crystal & space group & system & functional & remark & isotropic HFCC for ¹³C [MHz] & axial component b of the carbon-13 hyperfine tensor (A∥ = a + 2b) [MHz] \\
\hline
4H-SiC & P63mc & Mg on Si's site next to P on C's site, 4H polytype, charge 0, spin 1/2, on the quasi-cubic site of C and the quasi-cubic site of Si, about Cs symmetry, nucleus: C with 3 Si at 1.81 to 1.82 Å and 1 Mg at 2.03 Å, 3.56 Å from the atom with the most spin, mean of 2 alike & r²SCAN on HSE06 geometries & in a test radical the isotropic part was over 25% off the all-electron value & 5.18 & 4.21 \\